Relaxed structures from a DFT study of an adatom of Cl on free-standing monolayer 2H-WTe2

They can include metastable forms and reference structures, such as a clean host or a free molecule. Learned potentials proposed many of the starting structures, and made any amorphous part.

A slab (ClTe72W36, charge -1), relaxed in HSE06:
109
Lattice="21.1208 0 0 -10.5604 18.2912 0 0 0 20" pbc="T T F"
Te 0 2.021 6.873
Te 3.513 2.029 6.881
Te 7.038 2.031 6.874
Te 10.561 2.031 6.878
Te 14.083 2.031 6.876
Te 17.608 2.029 6.88
Te -1.756 5.076 6.877
Te 1.757 5.076 6.876
Te 5.277 5.081 6.875
Te 8.799 5.081 6.879
Te 12.322 5.081 6.878
Te 15.844 5.08 6.875
Te -3.518 8.129 6.877
Te 0 8.13 6.876
Te 3.518 8.129 6.879
Te 7.039 8.131 6.877
Te 10.56 8.132 6.879
Te 14.082 8.131 6.878
Te -5.28 11.18 6.878
Te -1.759 11.178 6.878
Te 1.76 11.179 6.878
Te 5.28 11.181 6.879
Te 8.8 11.182 6.876
Te 12.321 11.181 6.875
Te -7.043 14.232 6.876
Te -3.52 14.227 6.875
Te 0 14.227 6.878
Te 3.521 14.227 6.877
Te 7.043 14.232 6.877
Te 10.56 14.235 6.88
Te -8.811 17.281 6.871
Te -5.286 17.275 6.876
Te -1.761 17.274 6.878
Te 1.762 17.275 6.878
Te 5.286 17.275 6.877
Te 8.811 17.282 6.874
W 0.002 0 8.69
W 7.037 0.001 8.67
W 10.561 -0.001 8.672
W 14.084 -0.001 8.671
W -1.746 3.044 8.67
W 1.745 3.045 8.67
W 5.281 3.049 8.668
W 8.798 3.046 8.671
W 12.322 3.047 8.672
W 15.842 3.049 8.669
W -3.518 6.096 8.671
W 0.001 6.1 8.671
W 3.518 6.094 8.671
W 7.037 6.098 8.672
W 10.561 6.098 8.672
W 14.083 6.097 8.672
W -5.278 9.147 8.672
W -1.758 9.146 8.673
W 1.758 9.147 8.673
W 5.28 9.147 8.673
W 8.799 9.149 8.672
W 12.322 9.15 8.671
W -7.041 12.197 8.67
W -3.519 12.197 8.672
W 0.001 12.195 8.673
W 3.519 12.196 8.673
W 7.041 12.198 8.671
W 10.561 12.195 8.669
W -5.277 15.242 8.67
W -1.761 15.241 8.672
W 1.761 15.242 8.673
W 5.279 15.242 8.671
W -8.797 15.259 8.669
W 8.797 15.258 8.671
W -7.052 18.28 8.669
W 7.052 18.282 8.67
Te 0 2.02 10.502
Te 3.512 2.027 10.463
Te 7.035 2.031 10.467
Te 10.56 2.032 10.466
Te 14.086 2.031 10.466
Te 17.61 2.028 10.465
Te -1.755 5.072 10.466
Te 1.755 5.073 10.468
Te 5.276 5.077 10.466
Te 8.799 5.08 10.465
Te 12.323 5.08 10.467
Te 15.845 5.077 10.466
Te -3.518 8.127 10.467
Te 0 8.127 10.469
Te 3.518 8.127 10.466
Te 7.04 8.13 10.467
Te 10.561 8.132 10.466
Te 14.082 8.131 10.466
Te -5.282 11.182 10.466
Te -1.76 11.178 10.468
Te 1.761 11.178 10.469
Te 5.282 11.181 10.467
Te 8.802 11.184 10.467
Te 12.319 11.184 10.467
Te -7.045 14.236 10.465
Te -3.522 14.228 10.469
Te 0 14.228 10.468
Te 3.522 14.228 10.469
Te 7.046 14.236 10.468
Te 10.562 14.237 10.464
Te -8.81 17.281 10.503
Te -5.29 17.276 10.465
Te -1.764 17.275 10.466
Te 1.764 17.276 10.467
Te 5.291 17.276 10.467
Te 8.812 17.282 10.502
Cl -10.534 18.283 13.129

A slab (ClTe72W36, charge +1), relaxed in HSE06:
109
Lattice="21.1208 0 0 -10.5604 18.2912 0 0 0 20" pbc="T T F"
Te 10.562 2.043 7.221
Te 14.079 2.043 7.221
Te -0.009 2.067 7.198
Te 3.53 2.067 7.198
Te -1.765 5.1 7.22
Te 5.285 5.1 7.22
Te 8.802 5.091 7.221
Te 15.839 5.091 7.221
Te 0.002 8.141 7.222
Te 3.518 8.141 7.222
Te 10.56 8.136 7.219
Te 14.081 8.136 7.219
Te -5.274 11.178 7.216
Te -1.757 11.188 7.22
Te 5.277 11.188 7.22
Te 8.794 11.178 7.216
Te -7.024 14.217 7.193
Te 0.001 14.234 7.22
Te 3.519 14.234 7.221
Te 10.544 14.217 7.193
Te -5.255 17.282 7.195
Te -1.749 17.285 7.219
Te 5.269 17.285 7.219
Te 8.775 17.282 7.195
Te 7.038 2.041 7.388
Te 17.603 2.041 7.388
Te 1.76 5.081 7.394
Te 12.321 5.09 7.364
Te -3.518 8.139 7.369
Te 7.038 8.139 7.369
Te 1.76 11.188 7.369
Te 12.321 11.19 7.384
Te -3.528 14.241 7.392
Te 7.049 14.241 7.392
Te 1.76 17.283 7.37
Te -8.8 17.286 7.473
W 3.755 0.145 9.072
W 10.461 0.069 9.067
W 14.18 0.069 9.067
W 20.886 0.145 9.072
W 1.76 2.895 9.074
W 12.321 2.946 9.066
W -1.636 3.131 9.071
W 5.156 3.131 9.071
W 8.908 3.12 9.067
W 15.733 3.12 9.067
W 7.042 5.991 9.067
W 17.599 5.991 9.068
W -0.114 6.17 9.07
W 3.634 6.17 9.07
W 10.463 6.163 9.065
W 14.178 6.163 9.065
W 1.76 9.04 9.068
W 12.321 9.031 9.064
W -1.657 9.215 9.067
W 5.178 9.215 9.067
W 8.901 9.211 9.065
W 15.74 9.211 9.065
W -3.522 12.073 9.067
W 7.042 12.073 9.067
W -6.915 12.275 9.066
W -0.1 12.262 9.067
W 3.621 12.262 9.067
W 10.435 12.275 9.066
W 12.32 14.982 9.069
W 1.76 15.134 9.067
W -5.424 15.336 9.07
W -1.648 15.32 9.068
W 5.168 15.32 9.068
W 8.944 15.336 9.07
W -3.519 18.157 9.069
W 7.039 18.157 9.07
Te -8.8 17.283 10.422
Te 1.76 5.085 10.75
Te 12.321 11.186 10.747
Te -3.526 14.239 10.745
Te 7.046 14.239 10.745
Te 7.042 2.042 10.751
Te 17.599 2.042 10.751
Te 12.321 5.091 10.767
Te -3.52 8.14 10.764
Te 7.04 8.14 10.764
Te 1.76 11.189 10.766
Te 1.76 17.283 10.765
Te 10.563 2.044 10.913
Te 14.078 2.044 10.913
Te -0.013 2.075 10.947
Te 3.534 2.075 10.947
Te -1.768 5.103 10.92
Te 5.288 5.103 10.919
Te 8.804 5.092 10.913
Te 15.837 5.092 10.913
Te 0.001 8.143 10.916
Te 3.519 8.143 10.916
Te 10.561 8.136 10.911
Te 14.08 8.136 10.911
Te -5.274 11.176 10.916
Te -1.757 11.188 10.914
Te 5.278 11.188 10.914
Te 8.794 11.176 10.916
Te -7.018 14.207 10.944
Te 0.002 14.234 10.915
Te 3.519 14.234 10.915
Te 10.538 14.207 10.944
Te -5.245 17.279 10.946
Te -1.746 17.284 10.918
Te 5.266 17.285 10.918
Te 8.765 17.279 10.946
Cl -8.8 17.278 12.807

A slab (ClTe72W36, charge +1), relaxed in HSE06:
109
Lattice="21.1208 0 0 -10.5604 18.2912 0 0 0 20" pbc="T T F"
Te 10.562 2.033 7.218
Te 14.079 2.033 7.218
Te -0.01 2.056 7.194
Te 3.529 2.055 7.195
Te -1.766 5.09 7.217
Te 5.285 5.09 7.216
Te 8.802 5.082 7.218
Te 15.839 5.082 7.218
Te 0.002 8.131 7.219
Te 3.519 8.131 7.219
Te 10.561 8.127 7.218
Te 14.08 8.127 7.218
Te -5.275 11.168 7.216
Te -1.758 11.178 7.219
Te 5.278 11.178 7.219
Te 8.795 11.168 7.217
Te -7.025 14.206 7.194
Te 0.001 14.224 7.219
Te 3.519 14.224 7.219
Te 10.545 14.206 7.195
Te -5.256 17.271 7.195
Te -1.749 17.275 7.217
Te 5.269 17.275 7.217
Te 8.775 17.271 7.195
Te 7.037 2.031 7.382
Te 17.603 2.031 7.382
Te 1.76 5.07 7.388
Te 12.32 5.081 7.358
Te -3.519 8.13 7.363
Te 7.039 8.13 7.363
Te 1.76 11.178 7.363
Te 12.32 11.181 7.382
Te -3.529 14.232 7.388
Te 7.049 14.231 7.388
Te 1.76 17.273 7.363
Te -8.801 17.275 7.472
W 3.753 0.134 9.07
W 10.464 0.058 9.063
W 14.176 0.058 9.064
W 20.887 0.135 9.07
W 1.76 2.885 9.07
W 12.32 2.939 9.062
W -1.638 3.121 9.067
W 5.158 3.121 9.066
W 8.906 3.109 9.063
W 15.735 3.109 9.063
W 7.042 5.984 9.063
W 17.599 5.985 9.064
W -0.113 6.159 9.066
W 3.633 6.159 9.065
W 10.466 6.151 9.062
W 14.175 6.151 9.062
W 1.76 9.033 9.065
W 12.321 9.023 9.063
W -1.66 9.203 9.064
W 5.18 9.203 9.064
W 8.899 9.2 9.063
W 15.743 9.2 9.063
W -3.522 12.065 9.065
W 7.042 12.065 9.066
W -6.917 12.264 9.066
W -0.097 12.25 9.064
W 3.618 12.25 9.065
W 10.437 12.263 9.067
W 12.32 14.973 9.07
W 1.76 15.127 9.064
W -5.422 15.324 9.07
W -1.65 15.309 9.065
W 5.169 15.309 9.066
W 8.942 15.324 9.07
W -3.519 18.149 9.066
W 7.038 18.149 9.067
Te -8.801 17.275 10.422
Te 7.042 2.033 10.749
Te 17.599 2.033 10.749
Te 1.76 5.075 10.746
Te 12.321 11.176 10.749
Te -3.526 14.229 10.746
Te 7.045 14.229 10.746
Te 12.32 5.081 10.766
Te -3.519 8.13 10.764
Te 7.04 8.129 10.764
Te 1.76 11.178 10.766
Te 1.76 17.274 10.764
Te 10.563 2.034 10.908
Te 14.077 2.034 10.908
Te -0.014 2.066 10.943
Te 3.534 2.066 10.943
Te -1.768 5.094 10.914
Te 5.288 5.093 10.914
Te 8.804 5.082 10.908
Te 15.837 5.082 10.908
Te 0.001 8.133 10.911
Te 3.519 8.132 10.911
Te 10.561 8.125 10.908
Te 14.08 8.125 10.908
Te -5.273 11.165 10.914
Te -1.757 11.177 10.911
Te 5.277 11.177 10.911
Te 8.793 11.164 10.914
Te -7.018 14.197 10.943
Te 0.002 14.224 10.911
Te 3.518 14.223 10.911
Te 10.538 14.197 10.943
Te -5.244 17.27 10.943
Te -1.745 17.275 10.914
Te 5.265 17.275 10.914
Te 8.764 17.27 10.943
Cl -8.801 17.275 12.806

A slab (ClTe72W36, net moment 1 μB), relaxed in HSE06:
109
Lattice="21.1208 0 0 -10.5604 18.2912 0 0 0 20" pbc="T T F"
Te 3.516 2.039 6.989
Te 7.028 2.037 7.024
Te 10.552 2.039 6.987
Te 14.071 2.039 6.984
Te 17.596 2.038 7.018
Te -0.011 2.05 6.976
Te -1.769 5.093 6.984
Te 1.756 5.08 7.027
Te 5.274 5.087 6.993
Te 8.792 5.088 6.99
Te 12.311 5.088 7.009
Te 15.832 5.089 6.984
Te -3.525 8.137 7.01
Te -0.004 8.135 6.988
Te 3.515 8.134 6.991
Te 7.033 8.136 7.016
Te 10.552 8.136 6.989
Te 14.072 8.136 6.986
Te -5.283 11.181 6.984
Te -1.764 11.184 6.987
Te 1.756 11.183 7.013
Te 5.275 11.184 6.991
Te 8.794 11.183 6.992
Te 12.313 11.189 7.023
Te -7.041 14.229 6.983
Te -3.531 14.236 7.025
Te -0.006 14.231 6.987
Te 3.515 14.231 6.988
Te 7.041 14.235 7.027
Te 10.555 14.23 6.989
Te -5.281 17.278 6.983
Te -1.763 17.28 6.985
Te 1.752 17.28 7.01
Te 5.268 17.28 6.984
Te 8.782 17.28 6.976
Te -8.806 17.281 7.08
W 3.586 0.038 8.811
W 10.538 0.015 8.79
W 14.088 0.016 8.79
W 21.034 0.053 8.792
W 1.752 3.015 8.801
W 12.313 3.038 8.79
W -1.743 3.075 8.791
W 5.245 3.069 8.801
W 8.812 3.066 8.794
W 15.813 3.067 8.789
W -0.03 6.114 8.794
W 3.536 6.114 8.798
W 7.034 6.084 8.796
W 10.538 6.113 8.793
W 14.088 6.113 8.789
W 17.592 6.086 8.789
W 1.755 9.133 8.794
W 12.313 9.13 8.792
W -1.749 9.161 8.791
W 5.257 9.161 8.796
W 8.81 9.161 8.796
W 15.818 9.161 8.789
W -7.016 12.213 8.793
W -3.526 12.173 8.792
W -0.021 12.209 8.792
W 3.531 12.209 8.794
W 7.036 12.175 8.797
W 10.528 12.217 8.8
W 1.754 15.229 8.791
W 12.323 15.169 8.811
W -5.317 15.267 8.801
W -1.743 15.262 8.793
W 5.253 15.264 8.793
W 8.827 15.27 8.801
W -3.523 18.264 8.794
W 7.028 18.267 8.791
Te -8.802 17.277 10.482
Te 7.034 2.034 10.569
Te 10.555 2.038 10.595
Te 14.072 2.04 10.594
Te 17.591 2.04 10.563
Te -0.019 2.057 10.615
Te 3.516 2.05 10.624
Te -1.773 5.094 10.599
Te 1.752 5.085 10.569
Te 5.276 5.091 10.605
Te 8.795 5.087 10.599
Te 12.314 5.087 10.571
Te 15.832 5.088 10.594
Te -3.527 8.136 10.57
Te -0.007 8.137 10.598
Te 3.513 8.137 10.601
Te 7.034 8.136 10.576
Te 10.555 8.134 10.598
Te 14.075 8.134 10.594
Te -5.282 11.178 10.599
Te -1.764 11.183 10.597
Te 1.754 11.184 10.574
Te 5.273 11.184 10.601
Te 8.792 11.18 10.604
Te 12.318 11.185 10.568
Te -7.03 14.211 10.623
Te -3.525 14.231 10.567
Te -0.004 14.231 10.597
Te 3.513 14.233 10.598
Te 7.035 14.235 10.568
Te 10.545 14.224 10.623
Te -5.261 17.278 10.624
Te -1.759 17.28 10.6
Te 1.753 17.281 10.57
Te 5.265 17.283 10.599
Te 8.772 17.283 10.614
Cl -8.073 16.855 13.024

A slab (ClTe72W36, charge -1), relaxed in HSE06:
109
Lattice="21.1208 0 0 -10.5604 18.2912 0 0 0 20" pbc="T T F"
Te 7.037 2.017 6.949
Te 17.604 2.017 6.95
Te -1.753 5.073 6.95
Te 5.273 5.073 6.949
Te 8.797 5.07 6.948
Te 12.321 5.07 6.948
Te 15.844 5.07 6.949
Te 10.558 8.122 6.948
Te 14.083 8.122 6.948
Te 12.321 11.173 6.949
Te -7.036 14.223 6.95
Te 10.556 14.223 6.95
Te 0.013 2.016 6.967
Te 3.507 2.016 6.967
Te 10.559 2.019 6.95
Te 14.082 2.019 6.951
Te 1.76 5.055 6.973
Te -3.516 8.121 6.952
Te 0.004 8.117 6.958
Te 3.516 8.117 6.958
Te 7.036 8.122 6.952
Te -5.277 11.172 6.951
Te -1.758 11.17 6.956
Te 1.76 11.168 6.959
Te 5.278 11.17 6.957
Te 8.797 11.172 6.952
Te -3.521 14.223 6.957
Te 0 14.217 6.958
Te 3.521 14.217 6.958
Te 7.042 14.223 6.958
Te -8.801 17.281 6.967
Te -5.296 17.275 6.972
Te -1.766 17.264 6.956
Te 1.76 17.263 6.955
Te 5.286 17.264 6.957
Te 8.816 17.275 6.973
W 5.277 3.038 8.737
W 8.799 3.038 8.742
W 12.32 3.037 8.744
W 15.842 3.038 8.743
W 19.364 3.038 8.737
W 7.037 6.087 8.743
W 10.56 6.088 8.741
W 14.081 6.088 8.742
W 17.604 6.087 8.744
W 5.278 9.137 8.75
W 8.799 9.138 8.745
W 12.321 9.137 8.742
W 15.842 9.138 8.745
W -3.519 12.187 8.749
W 7.039 12.187 8.75
W 10.559 12.188 8.744
W 14.082 12.188 8.743
W 12.32 15.237 8.738
W -0.001 18.28 8.748
W 3.522 18.28 8.749
W 0.015 -0.001 8.781
W 3.505 -0.001 8.781
W 1.76 3.023 8.78
W 0 6.088 8.755
W 3.521 6.088 8.755
W -1.757 9.137 8.75
W 1.76 9.137 8.755
W 0.001 12.186 8.753
W 3.52 12.186 8.754
W -5.281 15.234 8.754
W -1.759 15.234 8.753
W 1.76 15.233 8.753
W 5.28 15.234 8.754
W 8.801 15.234 8.755
W -3.52 18.283 8.753
W 7.04 18.283 8.754
Te 7.032 2.028 10.541
Te 10.558 2.024 10.539
Te 14.083 2.025 10.54
Te 17.609 2.028 10.542
Te -1.76 5.062 10.543
Te 5.28 5.062 10.542
Te 8.798 5.07 10.536
Te 12.32 5.072 10.537
Te 15.843 5.071 10.537
Te -3.52 8.117 10.541
Te 0 8.118 10.549
Te 3.521 8.118 10.549
Te 7.04 8.117 10.54
Te 10.561 8.12 10.537
Te 14.08 8.12 10.537
Te -5.283 11.171 10.541
Te -1.762 11.168 10.546
Te 1.76 11.169 10.55
Te 5.282 11.168 10.546
Te 8.803 11.171 10.541
Te 12.321 11.171 10.537
Te -7.048 14.223 10.542
Te -3.522 14.219 10.548
Te 0 14.218 10.549
Te 3.52 14.218 10.549
Te 7.042 14.218 10.549
Te 10.569 14.223 10.543
Te -1.762 17.268 10.548
Te 1.76 17.268 10.545
Te 5.282 17.268 10.549
Te -0.01 2.029 10.588
Te 3.53 2.029 10.588
Te 1.76 5.069 10.558
Te -8.8 17.255 10.589
Te -5.283 17.268 10.557
Te 8.803 17.268 10.558
Cl 1.759 1.007 13.052

A slab (ClTe72W36, charge -1), relaxed in HSE06:
109
Lattice="21.1208 0 0 -10.5604 18.2912 0 0 0 20" pbc="T T F"
Te 3.518 2.026 6.948
Te 14.083 2.026 6.948
Te 1.754 5.082 6.948
Te 15.847 5.082 6.948
Te 7.036 14.231 6.948
Te 10.565 14.231 6.948
Te -0.012 2.025 6.962
Te 7.04 2.029 6.952
Te 10.561 2.029 6.952
Te 17.613 2.025 6.963
Te -1.76 5.064 6.969
Te 5.278 5.08 6.95
Te 8.8 5.079 6.952
Te 12.323 5.08 6.95
Te -3.516 8.126 6.956
Te -0.003 8.126 6.956
Te 3.517 8.13 6.952
Te 7.039 8.13 6.952
Te 10.562 8.13 6.951
Te 14.084 8.13 6.952
Te -5.279 11.179 6.955
Te -1.76 11.178 6.957
Te 1.759 11.179 6.956
Te 5.278 11.18 6.952
Te 8.8 11.181 6.95
Te 12.323 11.18 6.952
Te -7.041 14.231 6.956
Te -3.521 14.227 6.957
Te 0 14.227 6.957
Te 3.521 14.231 6.956
Te -8.815 17.283 6.97
Te -5.285 17.274 6.956
Te -1.76 17.273 6.956
Te 1.765 17.274 6.956
Te 5.295 17.283 6.969
Te 8.801 17.289 6.963
W 1.757 3.047 8.735
W 5.278 3.047 8.744
W 8.801 3.046 8.747
W 12.322 3.046 8.744
W 15.844 3.047 8.735
W 3.518 6.096 8.744
W 7.039 6.096 8.745
W 10.561 6.097 8.745
W 14.084 6.096 8.743
W -5.278 9.146 8.749
W 1.757 9.146 8.749
W 5.278 9.147 8.747
W 8.801 9.146 8.745
W 12.322 9.146 8.746
W -7.039 12.196 8.749
W 3.519 12.196 8.749
W 7.039 12.197 8.744
W 10.561 12.197 8.744
W 8.801 15.246 8.735
W -3.521 18.289 8.749
W 0.001 18.289 8.749
W 3.521 0 8.752
W 14.081 0 8.752
W 17.615 0.008 8.776
W 21.106 0.009 8.777
W 19.362 3.032 8.776
W -3.521 6.097 8.752
W 0 6.098 8.752
W -1.76 9.146 8.752
W -3.52 12.194 8.752
W -0.001 12.195 8.752
W -8.801 15.242 8.752
W -5.28 15.243 8.752
W -1.76 15.242 8.752
W 1.76 15.242 8.752
W 5.28 15.243 8.752
Te 3.51 2.036 10.541
Te 7.037 2.033 10.541
Te 10.564 2.033 10.541
Te 14.091 2.036 10.54
Te 1.758 5.071 10.54
Te 5.277 5.079 10.538
Te 8.8 5.08 10.54
Te 12.324 5.079 10.538
Te 15.842 5.071 10.541
Te -3.52 8.127 10.547
Te 0 8.127 10.547
Te 3.519 8.126 10.541
Te 7.04 8.13 10.54
Te 10.561 8.129 10.54
Te 14.082 8.126 10.541
Te -5.281 11.177 10.545
Te -1.76 11.178 10.548
Te 1.761 11.177 10.545
Te 5.282 11.181 10.542
Te 8.8 11.182 10.538
Te 12.318 11.181 10.541
Te -7.043 14.228 10.547
Te -3.52 14.227 10.548
Te 0.001 14.227 10.548
Te 3.523 14.228 10.547
Te 7.049 14.233 10.54
Te 10.552 14.233 10.541
Te -5.283 17.276 10.548
Te -1.76 17.276 10.545
Te 1.763 17.276 10.547
Te 0.009 2.037 10.586
Te 17.592 2.037 10.584
Te -1.76 5.076 10.555
Te -8.804 17.277 10.555
Te 5.284 17.277 10.555
Te 8.801 17.265 10.585
Cl 19.365 1.018 13.052

A slab (ClTe72W36, charge +1), relaxed in rev-vdW-DF2:
109
Lattice="21.2486 0 0 -10.6243 18.4018 0 0 0 20" pbc="T T F"
Te 10.628 2.045 7.192
Te 14.165 2.045 7.192
Te -0.009 2.071 7.157
Te 3.553 2.071 7.157
Te -1.776 5.12 7.189
Te 5.32 5.12 7.189
Te 8.857 5.112 7.192
Te 15.935 5.112 7.192
Te 0.003 8.18 7.193
Te 3.541 8.18 7.193
Te 10.626 8.175 7.192
Te 14.167 8.175 7.192
Te -5.306 11.234 7.189
Te -1.767 11.245 7.193
Te 5.311 11.245 7.193
Te 8.85 11.234 7.189
Te -7.063 14.29 7.157
Te 0.002 14.309 7.193
Te 3.542 14.309 7.193
Te 10.607 14.29 7.157
Te -5.282 17.374 7.157
Te -1.758 17.38 7.189
Te 5.302 17.38 7.189
Te 8.826 17.374 7.157
Te 7.081 2.042 7.337
Te 17.711 2.042 7.338
Te 1.772 5.101 7.344
Te 12.396 5.111 7.312
Te -3.539 8.179 7.318
Te 7.083 8.179 7.318
Te 1.772 11.245 7.318
Te 12.396 11.248 7.337
Te -3.548 14.316 7.343
Te 7.093 14.317 7.344
Te 1.772 17.377 7.318
Te -8.852 17.379 7.428
W 3.777 0.135 9.047
W 21.016 0.134 9.048
W 12.396 15.064 9.048
W 10.544 0.049 9.051
W 14.249 0.049 9.051
W 1.772 2.913 9.052
W 12.396 2.975 9.05
W -1.657 3.129 9.052
W 5.201 3.129 9.051
W 8.947 3.12 9.051
W 15.846 3.119 9.051
W 7.087 6.037 9.051
W 17.706 6.038 9.051
W -0.099 6.186 9.053
W 3.644 6.186 9.052
W 10.547 6.179 9.05
W 14.246 6.179 9.05
W 1.772 9.105 9.053
W 12.396 9.094 9.051
W -1.685 9.249 9.052
W 5.229 9.249 9.052
W 8.939 9.246 9.051
W 15.854 9.246 9.051
W -3.544 12.153 9.052
W 7.089 12.153 9.053
W -6.971 12.333 9.052
W -0.081 12.315 9.053
W 3.625 12.315 9.053
W 10.515 12.333 9.052
W 1.772 15.236 9.052
W -5.443 15.41 9.052
W -1.673 15.395 9.052
W 5.217 15.395 9.053
W 8.987 15.411 9.053
W -3.542 18.272 9.051
W 7.086 18.272 9.052
Te -8.852 17.379 10.409
Te 7.084 2.044 10.766
Te 17.709 2.044 10.766
Te 1.772 5.102 10.762
Te 12.396 5.111 10.788
Te -3.539 8.178 10.785
Te 7.084 8.178 10.785
Te 1.772 11.245 10.787
Te 12.396 11.245 10.766
Te -3.548 14.316 10.762
Te 7.092 14.316 10.763
Te 1.772 17.378 10.785
Te 10.629 2.046 10.909
Te 14.164 2.046 10.909
Te -0.011 2.075 10.945
Te 3.555 2.075 10.945
Te -1.777 5.121 10.915
Te 5.322 5.121 10.915
Te 8.858 5.112 10.909
Te 15.935 5.113 10.909
Te 0.003 8.18 10.912
Te 3.542 8.18 10.912
Te 10.626 8.174 10.909
Te 14.167 8.174 10.909
Te -5.306 11.233 10.915
Te -1.767 11.245 10.912
Te 5.311 11.245 10.912
Te 8.85 11.233 10.915
Te -7.06 14.286 10.945
Te 0.002 14.31 10.912
Te 3.541 14.31 10.912
Te 10.605 14.286 10.945
Te -5.278 17.374 10.944
Te -1.757 17.381 10.915
Te 5.301 17.381 10.915
Te 8.822 17.373 10.945
Cl -8.85 17.379 12.843

A slab (ClTe72W36, net moment 1 μB), relaxed in rev-vdW-DF2:
109
Lattice="21.2486 0 0 -10.6243 18.4018 0 0 0 20" pbc="T T F"
Te -0.011 2.037 7.01
Te 3.544 2.037 6.985
Te 7.085 2.039 6.991
Te 10.621 2.039 6.991
Te 14.163 2.038 6.985
Te 17.717 2.039 7.011
Te -1.772 5.098 7.006
Te 1.765 5.116 6.984
Te 5.308 5.109 6.994
Te 8.853 5.11 6.987
Te 12.397 5.11 6.994
Te 15.94 5.117 6.985
Te -3.538 8.175 7.009
Te -0.005 8.174 7.007
Te 3.538 8.183 6.991
Te 7.08 8.18 6.987
Te 10.625 8.18 6.985
Te 14.168 8.184 6.992
Te -5.309 11.247 7.003
Te -1.771 11.248 7.004
Te 1.768 11.247 7.003
Te 5.306 11.246 6.99
Te 8.854 11.249 6.994
Te 12.401 11.246 6.992
Te -7.084 14.318 7.01
Te -3.538 14.311 7.004
Te -0.001 14.312 7.005
Te 3.543 14.319 7.007
Te 7.076 14.315 6.984
Te 10.631 14.314 6.983
Te -8.866 17.386 7.007
Te -5.317 17.378 7.008
Te -1.771 17.376 7.004
Te 1.777 17.378 7.007
Te 5.324 17.387 7.006
Te 8.855 17.392 7.008
W 3.529 0.003 8.819
W 7.082 0.003 8.816
W 10.625 0.002 8.815
W 14.177 0.005 8.818
W 17.713 0.001 8.839
W 21.243 0.001 8.841
W -1.769 3.062 8.839
W 1.778 3.072 8.79
W 5.314 3.056 8.804
W 8.853 3.067 8.807
W 12.393 3.057 8.804
W 15.926 3.072 8.791
W -0.003 6.121 8.818
W 3.532 6.139 8.804
W 7.084 6.136 8.802
W 10.621 6.137 8.802
W 14.173 6.14 8.804
W 17.709 6.12 8.818
W -1.77 9.208 8.821
W 1.772 9.198 8.815
W 5.311 9.201 8.806
W 8.854 9.197 8.802
W 12.392 9.2 8.807
W 15.934 9.201 8.816
W -3.541 12.268 8.822
W -0.001 12.268 8.822
W 3.543 12.267 8.815
W 7.072 12.272 8.803
W 10.634 12.274 8.804
W 14.165 12.265 8.816
W -5.304 15.332 8.822
W -1.77 15.333 8.822
W 1.766 15.333 8.821
W 5.322 15.343 8.818
W 8.855 15.326 8.788
W 12.382 15.344 8.819
Te 7.082 2.049 10.628
Te 10.624 2.049 10.627
Te 3.534 2.053 10.625
Te 14.172 2.053 10.626
Te 1.773 5.101 10.625
Te 5.309 5.11 10.612
Te 8.852 5.114 10.62
Te 12.395 5.111 10.612
Te 15.932 5.102 10.626
Te -3.543 8.172 10.629
Te 0.001 8.172 10.63
Te 3.544 8.176 10.626
Te 7.084 8.178 10.62
Te 10.621 8.178 10.622
Te 14.161 8.177 10.627
Te -5.315 11.244 10.634
Te -1.77 11.247 10.641
Te 1.774 11.243 10.632
Te 5.315 11.244 10.627
Te 8.853 11.248 10.611
Te 12.391 11.244 10.627
Te -7.089 14.314 10.629
Te -3.539 14.311 10.642
Te 0.001 14.312 10.641
Te 3.549 14.314 10.63
Te 7.094 14.315 10.624
Te 10.613 14.315 10.627
Te -5.316 17.384 10.631
Te -1.77 17.383 10.633
Te 1.776 17.384 10.631
Te 5.316 17.382 10.649
Te 0.014 2.052 10.656
Te 17.693 2.053 10.653
Te -1.771 5.106 10.65
Te -8.857 17.381 10.651
Te 8.853 17.363 10.657
Cl 19.48 1.003 13.017
